Calculated properties

* CH2NH2* ⟶ CHNH2* + H* at the Si-terminated (011) facet of PtSi (lattice constants b < a < c): harmonic transition-state theory on r²SCAN+rVV10//rev-vdW-DF2 (remark: the same calculation in rev-vdW-DF2 missed its lab check on barriers) log₁₀ of the forward rate constant k_f (s⁻¹) at 200 °C 2.6, log₁₀ of the forward rate constant k_f (s⁻¹) at 300 °C 4.6, log₁₀ of the forward rate constant k_f (s⁻¹) at 400 °C 6.0, log₁₀(k_−1/s⁻¹), reverse step, per site with θ = 1 for each reacting adsorbate, T = 300 °C 3.5